DFT results

PBEsol run on Ga-doped Si wafer (1×10¹⁷ at./cm³) with a 20 nm As-doped surface layer (4×10²⁰ at./cm³) after thermal processing at 1250 °C for 0.006 sec finished: dopant drive-in distance = 2.85 nm, Rs = 291 Ω/sq, abruptness at the junction = 0.318 nm/decade, active dopant concentration at zero depth = 22.2 10¹⁹ cm⁻³